At the PBEsol ΔSCF on r²SCAN geometries level, substitutional oxygen in Ge-I (at the measured lattice, charge -2, atom: O with 2 Ge at 1.82 to 1.83 Å, part of the defect) (remark: such values missed their lab check; one k-point can split like atoms by about 0.3 eV) shows an O 1s binding energy minus that of interstitial oxygen in charge state 0 of -0.43 eV.
According to r²SCAN ΔSCF on HSE06 geometries, an O atom (bonded to 2 Hf at 2.10 to 2.33 Å and 2 Zr at 2.11 to 2.23 Å; 2.1 Å from the defect's centre; 3.0 Å into the orthorhombic Hf0.5Zr0.5O2 from the interface) at interstitial H (charge -1; 3.4 Å into the orthorhombic Hf0.5Zr0.5O2 from the interface) in a stack of interface model of orthorhombic Hf₀.₅Zr₀.₅O₂(100) on a-SiO₂ (remark: atoms' shifts narrowly missed their lab check; one small model of the interface; the alloy is an ordered stand-in) has a core-level O 1s binding-energy shift (relative to the mean line inside the orthorhombic Hf0.5Zr0.5O2 without the defect) of -0.19 eV.
According to r²SCAN ΔSCF, Ir on Zr's site in monoclinic ZrO2 (P21/c) (charge -1, atom: O with 3 Zr at 2.07 to 2.13 Å, 2.9 Å from the defect) (remark: such values missed their lab check) has an O 1s binding energy shift with respect to the corresponding site in the pristine bulk of -0.85 eV, an O 1s core-level shift with respect to the site-averaged pristine bulk value of -0.63 eV, an initial-state contribution to the O 1s core-level shift relative to the same site in the perfect crystal of -0.82 eV and a screening contribution to the O 1s binding-energy shift with respect to the corresponding site in the pristine crystal of -0.03 eV.
At the HSE06 ΔSCF on r²SCAN geometries level, an O atom (of a hydroxyl; neighbours In at 2.17 Å (which has 5 O), In at 2.24 Å (6 O), In at 2.33 Å (6 O); H at 0.977 Å; 0.98 Å from the defect) at interstitial H (charge +1; as a hydroxyl; nearest metals In at 2.5 Å, In at 2.6 Å, In at 2.8 Å, Ga at 3.1 Å and In at 3.1 Å) in amorphous In-Ga-Zn oxide (In:Ga:Zn = 4:1:1) (remark: a learned potential made the glass; without the cell's charged background, about 0.2 eV higher per unit of positive charge) shows an oxygen 1s core-level binding energy minus its mean value in the film without defects of 2.01 eV.
According to PBEsol ΔSCF on r²SCAN+rVV10 geometries, an O atom (in C4H10AlO4; bonded to 2 O) of the adsorbed product of the step O-AlMe(OiPr)* + O3 → O-Al(OiPr)(CH2-OOOH)* (earlier: AlMe2(OiPr) monomer binds at O-H and loses Me as CH4) on low-cristobalite SiO₂ (101) facet terminated by single silanols at 4.9/nm² (surface concentration Γ = 0.61 nm⁻²) (remark: not checked against measurements; the product may have lower forms; less sure, as electrons probably drifted into a level that the hole pulls down) has a core-level O 1s binding-energy shift (relative to O bonded to 2 O in gaseous O3) of -6.10 eV.
At the RPBE ΔSCF on r²SCAN+rVV10 geometries level, an O atom (bonded to O, and to Si of the surface; one of 2 alike) of intact adsorbed O2 on bare CoSi₂(111) slab whose topmost trilayer is Si–Co–Si (surface concentration Γ = 0.91 nm⁻²) (remark: not checked against measurements; at best metastable, as a reacted form is lower; a bond of the surface opens) shows a work-function-corrected O 1s binding energy shift vs. O with 2 bonded H neighbours in H₂O vapour (Φ of the adsorbate-free surface added) of -4.08 eV.
According to HSE06 ΔSCF on r²SCAN geometries, an O atom (neighbours Ga at 1.97 Å (which has 5 O), In at 2.15 Å (5 O), Ga at 2.15 Å (6 O), In at 2.28 Å (6 O)) in indium gallium oxide (amorphous, 1 In per 2 Ga) (defect-free quenched configuration #1) (remark: not checked against measurements; a learned potential made the glass) has an oxygen 1s core-level binding energy minus its mean value in the film without defects of -0.07 eV.
According to r²SCAN ΔSCF, an O atom (neighbours Ga at 1.82 Å (which has 4 O), Ga at 1.84 Å (4 O), In at 2.27 Å (6 O)) in amorphous In-Ga-Zn-O (In:Ga:Zn = 3:1:2) (defect-free quenched configuration #4) (remark: not checked against measurements; a learned potential made the glass) has an oxygen 1s core-level binding energy minus its mean value in the film without defects of 0.54 eV.